Computed values

According to r²SCAN, Mg8Pt2Sn (C2/m) has a mean atomic volume of 20.0 Å3/atom.

According to r2SCAN+U+rVV10, tetragonal Rb2MnCl5 (I4mm) has a C11 of 24.6 GPa, a C12 of 10.6 GPa, a C13 of 13.9 GPa, a C33 of 22.2 GPa, a C44 of 8.3 GPa and a C66 of 8.8 GPa.

At the r²SCAN level, Y2Ag3In (Fmmm) shows a NN Ag–Ag separation of 2.76 Å, a distance between the nearest silver and indium atoms of 2.77 Å and a distance between the nearest yttrium and silver atoms of 3.22 Å.

At the r²SCAN level, orthorhombic Ca2Ag3Ge (Fmmm) shows an imaginary part of the dielectric constant due to interband transitions at 3 eV of 5.7 and an imaginary part of the dielectric constant due to interband transitions at 5 eV of 4.2.